DFT results

Task: estimate the HSE06 result for Zn on Al's site next to Zr on Al's site in α-Al2O3 (R-3c) (charge -1, spin 1/2, about C1 symmetry, nucleus: Al with 6 O at 1.81 to 2.00 Å, 3.29 Å from the atom with the most spin) (remark: the isotropic part lacks core polarization).
Answer: ²⁷Al isotropic hyperfine coupling constant 15.8 MHz and ²⁷Al anisotropic hyperfine constant b (A∥ = a + 2b) 0.79 MHz

Task: estimate the HSE06 result for a Si–vacancy defect pair (Si_{Al}–V_{Al}) in wurtzite AlN (charge 0, spin 1, about C1 symmetry, nucleus: Al with 4 N at 1.87 to 1.89 Å, 1.89 Å from the atom with the most spin) (remark: the isotropic part lacks core polarization).
Answer: ²⁷Al isotropic hyperfine coupling constant -12.5 MHz and ²⁷Al anisotropic hyperfine constant b (A∥ = a + 2b) 0.74 MHz